First-principles data

- Ru–CH2C(CH)CH2 bond cleavage in adsorbed Ru(CH2C(CH)CH2) on Ru(0001), with both fragments staying adsorbed: rev-vdW-DF2 Ru-C separation at the saddle point for the dissociating bond 2.71 Å, abs(ν_imag) at the TS, rigid slab 124 cm^-1, q_Bader(ads) at the TS -0.60 e, zero-point energy correction to the forward activation energy -0.04 eV